## bare (111)-oriented rhodium surface, surface Rh atom (bonded to 9 Rh, and to N of the adsorbate; 0.1 Å above the adsorbate-free surface's top heavy atom; one of 2 alike) beside the adsorbed product of the step NMe2* → MeN=CH2* + H* (earlier: NMe2 is adsorbed alone), coverage = 1.01/nm2
r2SCAN+rVV10 results
remark: the product may have lower forms
shortest bond length Rh-Rh: 2.63 Å
longest bond length Rh-Rh: 2.73 Å
bond length Rh-N (to the adsorbate): 2.06 Å